DFT results

compound	space group	method	average Co 2p3/2 binding energy (core-hole method) [eV]	range of Co 2p3/2 core-level binding energies across sites [eV]
Mn2Co4GaGe	R-3m, rhombohedral	r²SCAN, with a core hole	777.96	0.03